Calculated properties

[DD-PBE0 on HSE06 geometries] diamond cubic Si [Fd-3m], Ni on Si's site, charge -1, spin 1/2, about Cs symmetry, nucleus: Si with 4 Si at 2.36 Å, 5.98 Å from the atom with the most spin, mean of 2 alike (remark: not the lowest state that a search found; the ground state is unsure; the isotropic part lacks core polarization): A_iso(²⁹Si) = -21.1 MHz, anisotropic ²⁹Si hyperfine constant b (A∥ = a + 2b) = -3.50 MHz